First-principles data

GGA-PBE predicts that Ti3Hf in P4/mmm, No. 123 (remark: without LO-TO splitting) has a top optical phonon of 217 cm-1.